Crystal & Space group & Method & Average volume per atom [Å³ per atom] \\
\hline
copper(I) tetracyanoborate & P$\bar{4}$3m & optB88-vdW & 15.9 \\